Computed values

At the HISS level, an N dangling bond (backed by three Ga) with S in place of the N near the interface of SiO2 on the polar faces of Al0.25Ga0.75N (1.1 Å into the Al0.25Ga0.75N from interface 2, the N face, (000-1), of Al0.25Ga0.75N against SiO2) (remark: one site in one model; shallow levels aren't counted; the carrier is trapped on other atoms nearby) shows a stable charge state at the VBM of Al0.25Ga0.75N of 2 e and a lowest-energy charge state with the Fermi level at the Al0.25Ga0.75N CBM of 0.00 e.
According to r2SCAN, interstitial H near the interface of Si3N4 on the polar faces of Al0.25Ga0.75N (2.0 Å into the Al0.25Ga0.75N from interface 2, the N face, (000-1), of Al0.25Ga0.75N against Si3N4, bonded to 1 N at charge +1, bonded to 3 Al at charge -1) (remark: one site in one model; shallow levels aren't counted) has a stable charge state at the VBM of Al0.25Ga0.75N of 1 e and a lowest-energy charge state with the Fermi level at the Al0.25Ga0.75N CBM of -1 e.